DFT results

Task: estimate the DFT (LDA) result for orthorhombic AlCuGaHf in Pmmm.
Answer: average volume per atom 15.1 Å3/atom